When the Hf_i defect in m-HfO2 (charge state 0) is calculated with r2SCAN (remark: such values missed their lab check, which had only other elements; the frozen core may make Hf's shifts 10 to 20% too large), the initial-state ΔBE(Hf 4f) vs. defect-free crystal (single atom at r = 0.0 Å from defect center) is -2.21 eV, the initial-state Hf 4f BE shift vs. pristine bulk (one atom at 2.6 Å from the defect center, lower-valued of 2 distinct environments there) is -0.68 eV, the initial-state chemical shift of the hafnium 4f binding energy, referenced to the perfect lattice, for the atom with the higher value of 2 distinct kinds lying 2.6 Å from the centre of the defect is -0.60 eV, the initial-state ΔBE(Hf 4f) vs. defect-free crystal (single atom at r = 2.8 Å from defect center) is -0.44 eV, the initial-state ΔBE(Hf 4f) vs. defect-free crystal (single atom at r = 3.0 Å from defect center) is 0.13 eV and the initial-state ΔBE(Hf 4f) vs. defect-free crystal (single atom at r = 3.2 Å from defect center) is -0.19 eV.